LiN<sub>2</sub>Tc [#160] by DFT-r2SCAN => heat of formation -0.6 eV/atom
CrIr<sub>2</sub>Ti [#139], (112) surface by DFT-r2SCAN => γ<sub>surf</sub> 2.2 J m-2
Pt<sub>3</sub>Ru<sub>2</sub>V<sub>5</sub> [#65] by DFT-r2SCAN => crystal density 12.46 g/cm³, signed distance to the hull of all other phases (positive above) 68 meV per atom, E<sub>coh</sub> per atom 5.77 eV/atom, D(E<sub>F</sub>) 0.62 per eV per atom
FeMo<sub>3</sub> [#223] by DFT-PBEsol => rigidity modulus 121 GPa, Young modulus 315 GPa
CrSn<sub>4</sub>Ti<sub>2</sub> [#57] by DFT-r2SCAN => V/N 21 Å3/atom
Al<sub>2</sub>Ge<sub>2</sub>MnMo [#5], double counting: fixed, bands: pbesol, kelvin: 600 by PBEsol+DMFT at 600 K with a fixed double counting, paramagnetic => charge gap of the paramagnetic DMFT solution 0.0 eV, DMFT mass enhancement 2.33, DMFT Sommerfeld coefficient per mole of formula units 39.5 mJ/(mol K²), maximum persistent local magnetic moment along one axis in the paramagnetic state (DMFT) 1.35 μ_B, maximum instantaneous local moment along a single axis (DMFT) 2.34 μ_B
CaSeO4 [P3121] by DFT-r2SCAN => heat of formation -1.8 eV/atom [measured: CaSeO4 (phase not stated): formation enthalpy -1120 kJ/mol]
GaNO<sub>4</sub>Sn [#4] by r2SCAN+rVV10 => net magnetic moment μ 0.0 μB per atom
Al4SiC2 [R-3m] by DFT-r2SCAN => V/N 14 Å3/atom
AlO<sub>4</sub>Ru [#13] by r2SCAN+U => heat of formation -1.9 eV/atom
LaN<sub>3</sub>Sc<sub>2</sub> [#71] by PET-MAD, harmonic, on a structure that the potential relaxed and DFT didn't => lowest zone-center optical phonon frequency (MLIP, imaginary shown as negative) -188 cm⁻¹, highest Γ-point phonon frequency without LO-TO splitting (machine-learning potential) 598 cm⁻¹, lowest phonon frequency at cell-doubling wavevectors from a machine-learning potential (negative if imaginary) -180 cm⁻¹, frequency of the most unstable phonon mode with a machine-learned interatomic potential (negative, or 0 if all modes are stable) -188 cm⁻¹, MLIP maximum phonon frequency 676 cm⁻¹
Fe<sub>2</sub>S<sub>4</sub>Zn [#40] by DFT-HSE06 => calculated direct band gap 1.69 eV, crystal density 3.36 g/cm³, signed distance to the hull of all other phases (positive above) 92 meV per atom